Calculated properties

Within r2SCAN+rVV10, CsScGeBr6 (P312, trigonal) is found to have a distance between the nearest scandium and bromine atoms of 2.65 Å, a distance between the nearest germanium and bromine atoms of 2.78 Å and a distance between the nearest cesium and bromine atoms of 3.56 Å.
Within r2SCAN meta-GGA, Y3Mn2Ga9 (Immm, orthorhombic) is found to have a minimum Ga–Ga interatomic distance of 2.52 Å, a distance between the nearest manganese and gallium atoms of 2.62 Å and a distance between the nearest yttrium and gallium atoms of 3.04 Å.
Within r2SCAN meta-GGA, YPt3Ge (P4mm, tetragonal) is found to have a distance between the nearest platinum and germanium atoms of 2.35 Å and a distance between the nearest yttrium and platinum atoms of 2.89 Å.
Within r2SCAN meta-GGA, KAlTi2O6 (C2/c, monoclinic) is found to have a distance between the nearest aluminum and oxygen atoms of 1.75 Å, a distance between the nearest titanium and oxygen atoms of 1.79 Å and a distance between the nearest potassium and oxygen atoms of 2.71 Å.
Within r2SCAN meta-GGA, NpZn3As3 (R-3) is found to have a distance between the nearest zinc and arsenic atoms of 2.50 Å and a distance between the nearest neptunium and arsenic atoms of 2.98 Å.
PdTeCl2 (P-1, triclinic) was studied in r2SCAN+rVV10, where its distance between the nearest palladium and chlorine atoms equals 2.45 Å and its distance between the nearest tellurium and chlorine atoms equals 2.46 Å.
Within r2SCAN meta-GGA, BaRhZn4 (Pmma, orthorhombic) is found to have a distance between the nearest rhodium and zinc atoms of 2.46 Å, a minimum Zn–Zn interatomic distance of 2.65 Å and a distance between the nearest barium and rhodium atoms of 3.07 Å.
Au2SnTe2 (R-3m, rhombohedral) was studied in r2SCAN+rVV10, where its distance between the nearest gold and tellurium atoms equals 2.72 Å and its distance between the nearest gold and tin atoms equals 3.09 Å.